Calculated properties

With DFT (PBEsol), we obtain for HfO2:Ce (Pca2₁, Ce on 6.25% of cation sites) (film orientation (111), biaxial strain +2%, one Hf30Ce2O64 SQS, switching path: uniform, via Pbcm, oxygen through the cation planes) (remark: the same calculation in r2SCAN+rVV10 missed its lab check; real films switch at far lower fields) an intrinsic coercive field from the path's steepest slope (forward) of 17.8 MV/cm and an intrinsic coercive field from the path's steepest slope (backward) of 18.2 MV/cm. With r2SCAN + SOC, we obtain for Zintl phase NaTl (cell and coordinates from the r²SCAN meta-GGA) (remark: the lattice has imaginary phonons at 295 K in one or more functionals) a ballistic conductance per area (across the (001) plane) of 0.0931 ×10¹⁵ S/m², a ballistic conductance per area (across the (110) plane) of 0.0960 ×10¹⁵ S/m² and a ballistic conductance per area (across the (111) plane) of 0.0994 ×10¹⁵ S/m². Calculations on the reaction SiH2Cl* → SiHCl* + H* (decomposition of an adsorbed fragment; the group's H moves to a surface Si atom that is three or more bonds from its site, and its Si atom bonds to a surface Si atom that is two bonds from its site) at the two atoms of one dimer (Si-SiH2Cl and Ge-Cl) on otherwise clean silicon (001)-(2×1) surface (periodic surface cell, 2.36 nm²) with transition-state theory on RPBE//r2SCAN+rVV10 (remark: r2SCAN+rVV10 missed its lab check on barriers; a bare dimer is flat rather than buckled in some state; a spin crossing wasn't calculated; its electronic state is in doubt) yield a log10 of the rate constant of crossing the barrier in s⁻¹ (400 °C) of 4.9, a log10 of the rate constant of crossing the barrier in s⁻¹ (600 °C) of 6.8, a log10 of the rate constant of crossing the barrier in s⁻¹ (800 °C) of 7.9 and a log10 of the rate constant of crossing the barrier in s⁻¹ (1000 °C) of 8.7. Calculations on calcium substituting for gallium in GaN (lowest-energy configuration for each charge state) with HSEsol (remark: not checked against measurements) yield a lowest principal value of the elastic dipole (positive if it expands the crystal) (charge 0) of 12.1 eV, a middle principal value of the elastic dipole (positive if it expands the crystal) (charge 0) of 15.2 eV and a highest principal value of the elastic dipole (positive if it expands the crystal) (charge 0) of 15.3 eV.